DFT results

According to RPBE//r2SCAN+rVV10, the etch step (*Ge)2(*GeH)GeH + HF(g) → (*Ge)2(*GeH)GeF + H2(g) (HF replacing H) on hydrogen-passivated Ge(100)-2×1 surface with one hydrogen atom on each dimer atom (supercell cross-section 1.28 nm²) (remark: not checked against measurements) has an adsorption energy before reaction (negative if bound) of 0.02 eV, a reaction energy (from the separated reactants to the separated products) of -0.33 eV, a reaction energy (from the separated reactants to the adsorbed products, before desorption) of -0.30 eV and a desorption energy of the gaseous product of -0.02 eV.
At the r2SCAN ΔSCF on r2SCAN+rVV10 geometries level, a C atom (bonded to 3 H and Al, and to Ti of the surface) of intact adsorbed AlMe2Cl on clean C54-TiSi₂(001) (surface coverage 0.64 nm⁻²) (remark: its lab check passed, but had no case like this; the thin slab distorts; the surface is metastable, as it has a lower form; at best metastable, as a reacted form is lower) shows a core-level C 1s binding energy (from the Fermi level, calibrated to one measured line) of 284.15 eV.
According to harmonic transition-state theory on RPBE//rev-vdW-DF2, the reaction CH3C(C)CH* → CH3CC* + CH* on Si-terminated TaSi2(10-12) has a log10 of the forward rate constant in s⁻¹ (200 °C) of -4.2, a log10 of the forward rate constant in s⁻¹ (300 °C) of -1.2, a log10 of the forward rate constant in s⁻¹ (400 °C) of 0.9 and a log10 of the backward rate constant in s⁻¹ (300 °C, per site at unit coverages) of 1.9.
At the r2SCAN+rVV10 level, the reaction [C2F3O2]* + MoCl5 → Cl* + [C2F3O2]MoCl4 at a full inhibitor layer of CF3COOH (bound by CF3COOH + OH* → C2O2F3* + H2O; 3.4 per nm²) on a-SiO₂ with an OH site density of 4.1 sites/nm² (simulation cell cross-section 1.45 nm²) (remark: one patch of a glass that a learned potential made; the slab has a lower form) shows a Bader charge of the reacting Si atom at the transition state of 3.26 e, a Bader charge of the reacting O atom at the transition state of -1.30 e, a Bader charge of the reacting Mo atom at the transition state of 2.12 e and a Bader charge of the reacting Cl atom at the transition state of -0.56 e.